Computed values

We ran RPBE ΔSCF on r2SCAN+rVV10 geometries on a surface Co atom (bonded to 9 Co, and to 2 O of the adsorbate; 0.2 Å above the adsorbate-free surface's top heavy atom) beside reacted H2O2 (split into 2 × OH (on Co)) on bare Co(0001) (coverage 1.19 per nm²) (remark: other products may be lower; about the mean of a spin-split line) and found that its core-level Co 2p3/2 binding-energy shift (relative to the substrate's own line) is -0.16 eV. We ran r2SCAN ΔSCF on r2SCAN+rVV10 geometries on a surface Co atom (bonded to 7 Si, and to C of the adsorbate; 0.4 Å below the adsorbate-free surface's top heavy atom) beside reacted CF3COOH (split into OH (on Co and Si) and C2F3O (on Co and Si)) on bare CoSi2(111), ending in a Si-Co-Si trilayer (coverage 0.91 per nm²) (remark: its lab check passed, but had no case like this; other products may be lower) and found that its core-level Co 2p3/2 binding-energy shift (relative to the substrate's own line) is 0.49 eV, its initial-state part of the Co 2p3/2 shift (relative to the substrate's own line) is 0.56 eV and its final-state (screening) part of the Co 2p3/2 shift (relative to the substrate's own line) is -0.07 eV. We ran HSE06 ΔSCF on r2SCAN+rVV10 geometries on a Co atom (in C7H5CoO2; bonded to 7 C) of reacted CoCp(CO)2 (inserted into a surface Si-Si bond) on 2×1-reconstructed Si(100) slab with both atoms of every dimer singly F-terminated (adsorbed at an areal density of 0.85/nm²) (remark: not checked against measurements; other products may be lower; less sure for a transition metal in a compound) and found that its core-level Co 2p3/2 binding-energy shift (relative to Co bonded to 7 C in gaseous CoCp(CO)2) is -0.39 eV. We ran r2SCAN ΔSCF on r2SCAN+rVV10 geometries on a Co atom (in a molecule with no bond to the surface; bonded to 5 C and Co; one of 2 alike) of intact adsorbed dicobalt hexacarbonyl tert-butylacetylene on a-SiO2 with OH coverage of 4.1 nm⁻² (adsorbed at an areal density of 0.69/nm²) (remark: not checked against measurements; one small patch, and a learned potential made the glass; the surface is metastable, as it has a lower form; less sure for a transition metal in a compound) and found that its core-level Co 2p3/2 binding-energy shift (relative to Co bonded to 5 C and Co in gaseous CCTBA) is -0.63 eV, its initial-state part of the Co 2p3/2 shift (relative to Co bonded to 5 C and Co in gaseous CCTBA) is 0.00 eV and its final-state (screening) part of the Co 2p3/2 shift (relative to Co bonded to 5 C and Co in gaseous CCTBA) is -0.63 eV.